Within MACE-MPA-0 (machine-learned potential), P substituting for S (site 2 of 2) in Y8C3NS4 [R-3m] (1 in 8) is found to have a ΔE_sub of 1.60 eV.